Calculated properties

A C atom (bonded to H, 2 C and Ni, and to Ru of the surface; one of 2 alike) of intact adsorbed NiCp2 on bare RuAl(110) (coverage 1.00 per nm²) was studied in r2SCAN on r2SCAN+rVV10 geometries (remark: partly dissociated, with a bond stretched by over 18%), where its range (max − min) of C 1s shifts over like atoms in the initial-state approximation equals 0.06 eV.